DFT results

CaPd6Al12 (R-3m) was studied in r²SCAN, where its real part of the dielectric function at 633 nm equals 2.8 and its imaginary part of the dielectric constant at a wavelength of 633 nm equals 32. Within r²SCAN, Ru3Zn intermetallic (P-6m2) is found to have a real part of the dielectric function at 633 nm of -15 and an imaginary part of the dielectric constant at a wavelength of 633 nm of 59. NbV2 intermetallic (P6_3/mmc) was studied in r²SCAN, where its real part of the dielectric function at 633 nm equals 2.7 and its imaginary part of the dielectric constant at a wavelength of 633 nm equals 40. LaAu2InSn intermetallic (P4/nmm) was studied in r²SCAN, where its real part of the dielectric function at 633 nm equals 0.10 and its imaginary part of the dielectric constant at a wavelength of 633 nm equals 20. Zr2PtZn intermetallic (P4/mmm) was studied in r²SCAN, where its real part of the dielectric function at 633 nm equals -5.0 and its imaginary part of the dielectric constant at a wavelength of 633 nm equals 21. Within r²SCAN, LaPdAu intermetallic (P-62m) is found to have a real part of the dielectric function at 633 nm of -1.1 and an imaginary part of the dielectric constant at a wavelength of 633 nm of 12. Ni2Cu2Ga intermetallic (C2/m) was studied in r²SCAN, where its real part of the dielectric function at 633 nm equals -7.4 and its imaginary part of the dielectric constant at a wavelength of 633 nm equals 14. Ni6SiB2 (Immm) was studied in r²SCAN, where its real part of the dielectric function at 633 nm equals -5.1 and its imaginary part of the dielectric constant at a wavelength of 633 nm equals 19. Within r²SCAN, Ag2GaAl4 intermetallic (R-3m) is found to have a real part of the dielectric function at 633 nm of -28 and an imaginary part of the dielectric constant at a wavelength of 633 nm of 25. CsPd2Bi intermetallic (Pmmn) was studied in r2SCAN+rVV10, where its real part of the dielectric function at 633 nm equals 3.5 and its imaginary part of the dielectric constant at a wavelength of 633 nm equals 5.6. Ta5Ga4 intermetallic (P6_3/mcm) was studied in r²SCAN, where its real part of the dielectric function at 633 nm equals 0.06 and its imaginary part of the dielectric constant at a wavelength of 633 nm equals 23. Within r²SCAN, CaLaSn intermetallic (P4/nmm) is found to have a real part of the dielectric function at 633 nm of 7.1 and an imaginary part of the dielectric constant at a wavelength of 633 nm of 16. Within r²SCAN, TiPd3 intermetallic (P6_3/mmc) is found to have a real part of the dielectric function at 633 nm of 1.4 and an imaginary part of the dielectric constant at a wavelength of 633 nm of 39. BaAgTe2Se4 (I-42m) was studied in r2SCAN+rVV10, where its real part of the dielectric function at 633 nm equals -1.4 and its imaginary part of the dielectric constant at a wavelength of 633 nm equals 6.0. BaAgIn2Sn intermetallic (I4mm) was studied in r²SCAN, where its real part of the dielectric function at 633 nm equals -5.0 and its imaginary part of the dielectric constant at a wavelength of 633 nm equals 27. Within r²SCAN, Y3Pd5Ag intermetallic (P6_3/mcm) is found to have a real part of the dielectric function at 633 nm of -0.77 and an imaginary part of the dielectric constant at a wavelength of 633 nm of 8.8. Within r²SCAN, Ti3NbSn2 (Cmmm) is found to have a real part of the dielectric function at 633 nm of 0.11 and an imaginary part of the dielectric constant at a wavelength of 633 nm of 23. ZnGaAl14 intermetallic (Amm2) was studied in r²SCAN, where its real part of the dielectric function at 633 nm equals -62 and its imaginary part of the dielectric constant at a wavelength of 633 nm equals 23. BaRhZn2Ge (barium rhodium zinc germanide) (P4/mmm) was studied in r²SCAN, where its real part of the dielectric function at 633 nm equals 8.4 and its imaginary part of the dielectric constant at a wavelength of 633 nm equals 14. BaAuBi intermetallic (I4_1md) was studied in r2SCAN+rVV10, where its real part of the dielectric function at 633 nm equals -2.6 and its imaginary part of the dielectric constant at a wavelength of 633 nm equals 20. Within r²SCAN, Ba3Ga2Al3 intermetallic (Cmcm) is found to have a real part of the dielectric function at 633 nm of 5.8 and an imaginary part of the dielectric constant at a wavelength of 633 nm of 16. Within r²SCAN, Mg3NiPd2Ga3 intermetallic (P-62m) is found to have a real part of the dielectric function at 633 nm of -16 and an imaginary part of the dielectric constant at a wavelength of 633 nm of 15. Within r²SCAN, BaMg2Ga6 intermetallic (Immm) is found to have a real part of the dielectric function at 633 nm of -0.88 and an imaginary part of the dielectric constant at a wavelength of 633 nm of 33. Within r²SCAN, Ni5Ge (nickel germanide) (Cmmm) is found to have a real part of the dielectric function at 633 nm of -10 and an imaginary part of the dielectric constant at a wavelength of 633 nm of 23. Ru3Ir (Pmm2) was studied in r²SCAN, where its real part of the dielectric function at 633 nm equals 8.4 and its imaginary part of the dielectric constant at a wavelength of 633 nm equals 51. Within r2SCAN+rVV10, Ag6CdTe4 (silver cadmium telluride) (I-42m) is found to have a real part of the dielectric function at 633 nm of 16 and an imaginary part of the dielectric constant at a wavelength of 633 nm of 9.9. ScRuIrAl intermetallic (F-43m) was studied in r²SCAN, where its real part of the dielectric function at 633 nm equals 8.4 and its imaginary part of the dielectric constant at a wavelength of 633 nm equals 17. Within r²SCAN, BaAl2 intermetallic (P6/mmm) is found to have a real part of the dielectric function at 633 nm of 5.0 and an imaginary part of the dielectric constant at a wavelength of 633 nm of 4.2. Within r²SCAN, Y3Ir3Al intermetallic (Cmcm) is found to have a real part of the dielectric function at 633 nm of -3.3 and an imaginary part of the dielectric constant at a wavelength of 633 nm of 17. Within r²SCAN, Mg2Al3 intermetallic (R-3m) is found to have a real part of the dielectric function at 633 nm of -39 and an imaginary part of the dielectric constant at a wavelength of 633 nm of 19. Within r²SCAN, Ga6Sn intermetallic (P4/nbm) is found to have a real part of the dielectric function at 633 nm of -53 and an imaginary part of the dielectric constant at a wavelength of 633 nm of 33. Within r²SCAN, Ti2CoGa3 intermetallic (P6_3/mmc) is found to have a real part of the dielectric function at 633 nm of 6.5 and an imaginary part of the dielectric constant at a wavelength of 633 nm of 25.